Simulation summary

crystal, system, theory, remark, result
free-standing (010) slab of polar orthorhombic (Pca21) Hf0.5Zr0.5O2 with 6 cation layers, "polar axis c, Hf and Zr in alternate planes, 2×1 cell, bare, doped with 2 N for O and 1 O vacancy per 53 Å² cell, dopants in the middle layers", r²SCAN on r²SCAN+rVV10 geometries, not checked against measurements; the doped film is only metastable; includes a rearrangement of a face, "E_sol (NH3 in, H2O out) 2.763 eV per N; magnitude of the doping-induced change in the vacuum-level step 0.01 eV"
"InMe3 adsorbed on fluorinated wurtzite ZnO(0001), with 5.6 bridging F per nm²", "molecular adsorption, coverage 0.92 nm⁻²", r²SCAN+rVV10, "not checked against measurements; the slab has an unscreened polarization field; at best metastable, as a reacted form is lower in r2SCAN+rVV10; a bond of the surface opens", adsorption energy (negative if bound) -1.60 eV
a-InZnO (In:Zn = 1:5), "O atom (of a hydroxyl; neighbours Zn at 1.99 Å (which has 5 O), Zn at 2.03 Å (4 O), In at 2.57 Å (4 O); H at 0.994 Å; 0.99 Å from the defect) at interstitial H (charge -1; as a hydroxyl; nearest metals Zn at 2.4 Å, Zn at 2.4 Å, Zn at 2.7 Å, Zn at 2.7 Å and Zn at 3.0 Å)", LAK ΔSCF on r²SCAN geometries, "a learned potential made the glass; it may ionize in a larger cell; metals trap two of the electrons, and in HSE06 such forms are almost never as stable as charge +1; includes a lasting rearrangement of the glass; without the cell's charged background, about 0.2 eV higher per unit of positive charge", "EB(O 1s) − ⟨EB(O 1s, defect-free film)⟩ 0.81 eV"
near-surface P diffusion into the Al-terminated RuAl(100) slab, "areal density 1.4 P nm⁻², inward hop from the lowest-energy on-surface site to the lowest-energy site between 2.15 and 4.3 Å deep", r²SCAN+rVV10 + harmonic transition-state theory on rescaled rev-vdW-DF2 geometries and vibrations, not checked against measurements; the saddle leads to a state with a displaced host atom, log10 k (k in s⁻¹) at 200 °C -34.7; log10 k (k in s⁻¹) at 300 °C -26.5; log10 k (k in s⁻¹) at 400 °C -20.8